Computed values

CrPbF6 in R-3, no. 148 / DFT (r2SCAN) (remark: doubtful: the cell isn't fully relaxed; without LO-TO splitting) / highest phonon wavenumber at q = 0 (without LO–TO splitting): 581 cm-1
AlGaZnTa in I-4m2, no. 119 / HISS / volume per atom: 15.4 Å^3/atom
GaNiPdHf in F-43m, no. 216 / vdW-DF2 / density of states within about 0.2 eV of the Fermi energy: 0.694 states/eV per atom / average electron speed at the Fermi level: 4.133 10⁵ m/s
CsTlZrBr6 in R3 / r2SCAN+rVV10 (remark: doubtful) / hole effective mass (harmonic mean over directions): 3.158 mₑ
Rh4Co in C2/m / hybrid DFT (HSE06) / density of states within about 0.4 eV of the Fermi energy: 0.766 states/eV per atom / degree of spin polarisation around EF: 0.38 % / maximum local spin moment: 2.396 μ_B
SnPb2Mg2S5 in R3m, no. 160, uniaxial ε_[0001] = +2.4%, ε⊥ = 0 / r2SCAN+rVV10+SOC / energy relative to the unstrained structure: 4.465 meV per atom / tension-positive uniaxial stress: 2.653 GPa
Ag3Pt in Pm-3m, no. 221, uniaxial strain ε = +3% along [111] / DFT (PBEsol) / softest optical mode frequency at q = 0 (negative if unstable): 109.0 cm-1
TaNb3Pd8 in C2/m / DFT (PBEsol) / density of states within about 0.4 eV of the Fermi energy: 0.622 states/eV per atom / G_Hill: 89.00 GPa / polycrystalline Young's modulus (Hill): 235.9 GPa / highest Γ-point phonon frequency of the simulation cell: 229.7 cm-1 / excess enthalpy over a mechanical mixture of Immm TaPd2 and Immm NbPd2: -0.005 meV per atom / VRH Poisson's ratio: 0.325
wurtzite MgSe in P63mc, +1.2% biaxial strain in the (10-10) plane / SOGGA11 / energy relative to the unstrained structure: 1.136 meV per atom / mean in-plane stress (negative in compression): 0.621 GPa
CrMoB2 in Amm2, no. 38 / PET-OMat-S (machine-learned potential) / formation energy: -0.48 eV atom⁻¹
NbSc2SiO7 in Cm, no. 8, in the unit cell of Sc2NbVO7 / PET-OMat-S (machine-learned potential) (remark: without LO-TO splitting) / highest phonon wavenumber at q = 0 (without LO–TO splitting): 927 cm-1
Be2SrPAs in I4mm, no. 107 / DFT (PBEsol) / elastic stiffness c13: 36.72 GPa / elastic stiffness c33: 121.5 GPa / elastic stiffness c44: 24.22 GPa / VRH Poisson's ratio: 0.278 / polycrystalline longitudinal sound velocity: 5.413 km/s / vt (polycrystal): 3.002 km/s